Compound; Space group; Theory; Energy of formation [eV per atom]
SrPbGeO4; P212121; r2SCAN+rVV10; -2.22